Task: estimate the optB88-vdW result for a nanosheet of WReS4.
Answer: electronic DOS in a window of about ±0.4 eV centered on the Fermi energy 0.440 states/eV per atom

Q: What does r2SCAN give for the Sr4ZnIn(110) surface in P4/mmm, no. 123 (slab thickness = 11.2 Å)?
A: The mean nearest-neighbor separation is 3.335 Å, the geometric slab thickness excluding atomic radii is 8.730 Å and the closest atom–atom distance is 3.223 Å.

Q: What does PET-OMAD-S (machine-learned potential) give for the CuInSn(110) surface in F-43m, no. 216 (slab thickness = 17.8 Å)?
A: The surface formation energy is 0.67 J m⁻².

Q: What does r2SCAN give for the SrPdAuSi2(100) surface in I-4m2, no. 119 (slab thickness = 4.3 Å) (remark: doubtful)?
A: The work function is 3.67 eV.

Q: What does r2SCAN give for the Bi4SeTe5(010) surface in C2/m, no. 12 (slab thickness = 6.5 Å) (remark: doubtful: it includes the strain energy of another functional's geometry)?
A: The surface formation energy is 0.41 J m⁻².

Q: What does r2SCAN give for NbMoAs3 in Cm, no. 8?
A: The average volume per atom is 18.2 Å³/atom.

Task: estimate the PBEsol result for Hg substituting for Al in Fe3Al in Fm-3m (1 in 8).
Answer: electronic DOS in a window of about ±0.4 eV centered on the Fermi energy 1.006 states/eV per atom, spin polarisation of the electronic states near the Fermi level -26.36 %, net magnetic moment of the simulation cell (spin only) 47.52 Bohr magnetons and largest local magnetic moment (spin contribution) 2.432 Bohr magnetons

Q: What does r2SCAN give for the Ca3Cu2O5(010) surface in Immm, no. 71 (slab thickness = 7.6 Å) (remark: doubtful: the gap is so narrow that the bands may be crossed or inverted)?
A: The calculated band gap is 0.04 eV.

Task: estimate the HSE03 result for Pd6CuAl2 in Fmmm, no. 69.
Answer: calculated band gap 0.00 eV

Q: What does HSE06 give for Hf3CoGe2 in Pnma?
A: The calculated band gap is 0.00 eV.

Task: estimate the HSEsol result for a (101) thin film of Sr6Sb3O2 (film thickness ~15 Å, plane indexed on the ordered lattice, N replacing the outermost O atoms).
Answer: electronic DOS in a window of about ±0.2 eV centered on the Fermi energy 0.648 states/eV per atom

Q: What does PET-OMat-S (machine-learned potential) give for Sc3Ni2Ga in P4/mmm, no. 123?
A: The G_VRH is 45.02 GPa, the E_Hill is 116.7 GPa, the elastic stiffness constant C11 is 150.0 GPa, the elastic stiffness constant C12 is 64.29 GPa, the elastic stiffness constant C13 is 75.08 GPa and the elastic stiffness constant C33 is 130.2 GPa.

Q: What does HSEsol give for the Cu(0001) surface in R-3m, no. 166 (slab thickness = 12.4 Å) (remark: doubtful: it includes the strain energy of another functional's geometry)?
A: The surface formation energy is 1.53 J m⁻².
As measured, Cu (Fm-3m) has a mean surface energy of 1.65 J/m².

Task: estimate the HSE06 result for HfRuSi in Pnma, no. 62 (remark: doubtful: it includes the strain energy of another functional's geometry).
Answer: enthalpy of formation -1.08 eV per atom

Task: estimate the r2SCAN result for a neutral missing Sn atom in Au5Sn2Sb2 in C2/m, no. 12 (27-atom supercell).
Answer: mean outward relaxation of the nearest neighbours around the defect -0.039 Å and largest displacement of a host atom 0.595 Å

Task: estimate the LDA result for Nb2CuAl3 in P63/mmc, no. 194 (remark: doubtful: it includes the strain energy of another functional's geometry).
Answer: enthalpy of formation -0.40 eV per atom

Task: estimate the r2SCAN+rVV10 result for Fe4Ni in R-3m, no. 166.
Answer: average volume per atom 11.7 Å³/atom

Q: What does r2SCAN+SOC give for a neutral missing Ge atom (next to 3 C and 1 Si) in GeSi3C in Cm, no. 8 (40-atom supercell)?
A: The electronic DOS in a window of about ±0.4 eV centered on the Fermi energy is 0.161 states/eV per atom.

Q: What does r2SCAN give for a Li-for-Mg substitution in MgAg2Zn in Fm-3m, no. 225 (1-in-8 replacement) (remark: doubtful)?
A: The energy of substitution is -0.08 eV.

Task: estimate the PBEsol result for AgAuO3 in Cc, no. 9.
Answer: hole effective mass (harmonic mean over directions) 2.620 mₑ and mixing energy relative to Ag2O3 and Au2O3 in the Fdd2 structure -16.36 meV atom⁻¹

Task: estimate the N12 result for a neutral missing La atom in LaYP2 in P4/mmm, no. 123 (32-atom supercell).
Answer: electronic DOS in a window of about ±0.4 eV centered on the Fermi energy 0.398 states/eV per atom

Task: estimate the PBEsol result for Sn3PtTe8 in P-3m1, no. 164.
Answer: electronic DOS in a window of about ±0.4 eV centered on the Fermi energy 0.499 states/eV per atom and mixing energy relative to PtTe2 and SnTe2 in the P-3m1 structure 0.438 meV atom⁻¹

Task: estimate the HSE06@PBE result for the (10-10) surface of PbCdSe2 in P63mc (7.3 Å film).
Answer: calculated minimum direct band gap 2.112 eV

Task: estimate the GW (G0W0@r2SCAN) result for a Ge-for-N substitution (site 2 of 2) in anti-bixbyite Mg3N2 (1-in-16 replacement).
Answer: calculated E_gap (HOMO-LUMO) 1.078 eV